Calculated properties

With LAK on r2SCAN geometries, we obtain for a Zn atom (bonded to 4 O; 3.86 Å from the defect) at an O vacancy (charge +2; the missing O was bonded to 4 Zn; nearest metals Zn at 1.9 Å, Zn at 2.0 Å, Zn at 2.1 Å, Zn at 2.9 Å and Zn at 3.3 Å) in indium zinc oxide (amorphous, 1 In per 5 Zn) (remark: such values missed their lab check; a learned potential made the glass) a C_Q(⁶⁷Zn) of 24.5 MHz. With binary-encounter-Bethe (BEB) theory on G0W0 levels//ωB97X-D3(BJ), we obtain for gaseous V(OH)(OEt)3 (name: triethoxo(hydroxo)vanadium) (remark: not checked against measurements) a total cross section for ionization by electron impact at 70 eV of 28.7 Å², a total cross section for ionization by electron impact at 100 eV of 28.6 Å², a total cross section for ionization by electron impact at 200 eV of 23.5 Å², a total cross section for ionization by electron impact at 500 eV of 14.2 Å² and a total cross section for ionization by electron impact at 1000 eV of 8.73 Å². Calculations on As on N's site in beta-Si3N4 [P63/m] (6h N site, charge -2, As relaxed off the site, no free-carrier scattering, 1e20 defects/cm³) with PBEsol (partly with r2SCAN force constants) + T-matrix and Boltzmann transport (remark: the same calculation in r2SCAN missed its lab check on dopants that give free carriers; the defect's scattering is probably a little low; this method makes the pure crystal's conductivity far too high) yield an average inverse relaxation time for phonon-defect scattering at 2 THz (force-constant change ΔK only) of 1.3 ns⁻¹, an average inverse relaxation time for phonon-defect scattering at 3 THz (force-constant change ΔK only) of 10 ns⁻¹, an average inverse relaxation time for phonon-defect scattering at 4 THz (force-constant change ΔK only) of 28 ns⁻¹, an average inverse relaxation time for phonon-defect scattering at 6 THz (force-constant change ΔK only) of 200 ns⁻¹, an average inverse relaxation time for phonon-defect scattering at 8 THz (force-constant change ΔK only) of 230 ns⁻¹ and an average inverse relaxation time for phonon-defect scattering at 12 THz (force-constant change ΔK only) of 200 ns⁻¹. Calculations on SiGe:Cd (F-43m, N_Cd = 7.3×10²⁰ cm⁻³, 3.12% of Ge sites) (neutral dopants arranged periodically in an ordered alloy, fixed undoped r2SCAN cell, without spin-orbit interaction) with LAK on r2SCAN geometries (remark: not checked against measurements; its carriers are neither clearly free nor bound) yield an energy of the L-point electron valley measured from the conduction-band edge, without doping of 0.451 eV and a Δ(E_L − E_c) of the L conduction valley on doping of 0.014 eV.